Calculated properties

DFT (PBEsol) run on In3Ga2Al2Sb7 (indium gallium aluminum antimonide) (I-4m2, No. 119) finished: incompressibility = 47 GPa
r2SCAN meta-GGA run on La2ZnPtO6 (lanthanum zinc platinum oxide) (R-3, No. 148) finished: electron effective mass = 1.20 m₀
HSE06 hybrid DFT run on Cd3Hg2Se5 (I-4m2) finished: volume per atom = 29.2 Å³/atom
r²SCAN+D3(BJ)-ATM run on SiGeO4 (Cm, No. 8) finished: SiO2–GeO2 mixing energy (I-4 endmembers as reference) = 9.459 meV per atom